Compound, Symmetry, Method, Remark, K/G, v_l [km/s], Transverse wave speed c_T [km/s], Average elastic wave velocity v_m [km/s], Characteristic Debye temperature Θ [K], κ_min [W m⁻¹ K⁻¹]
PrCd, "Pm-3m, No. 221", DFT-r2SCAN, "metallic, and in good metals electrons carry most of the heat", 2.53, 3.27, 1.67, 1.87, 181, 0.39
K2NiPd2O6, "C2/m, No. 12", r²SCAN+U, -, 2.00, 5.63, 3.09, 3.44, 431, 1.2